At the HSE06-D3(BJ)//r²SCAN+rVV10 level, the etch step (*C)3Si• + CH2F2(g) → (*C)3SiF + CH2F(g) (the dangling bond taking F from CH2F2) on (0001)-oriented 4H-SiC in which every outermost silicon atom carries one hydrogen atom (cell area 0.98 nm²) (remark: on the hexagonally stacked one of this polytype's two terraces) shows a computed electronic gap of the starting thin slab model, counting surface states of 2.21 eV, a vacuum-referenced highest occupied eigenvalue of the slab prior to the step of -5.63 eV, a vacuum-referenced lowest unoccupied eigenvalue of the slab prior to the step of -3.42 eV, a computed energy gap Eg of the thin slab with its surface states at the transition state of 1.00 eV, a computed HOMO–LUMO gap of the thin slab after the step (including surface states, any gaseous product removed) of 3.42 eV and a slab HOMO energy vs. vacuum after reaction, with any gas-phase product removed of -6.71 eV.
According to rev-vdW-DF2, SiH₂CH₃(ads) on Mo₃Si(110) (Si-term., 3.0 CO/nm² preadsorbed) (supercell area of 1.35 nm²) has a d_min(Si_ads-Si_surf) of 2.45 Å, a nearest surface Mo distance from adsorbate Si of 2.51 Å, a nearest surface Mo distance from adsorbate H of 1.79 Å, an adsorbate C–H bond length of 1.10 Å, an adsorbate C–Si bond length of 1.87 Å and a maximum Si-H bond length within the adsorbate of 1.78 Å.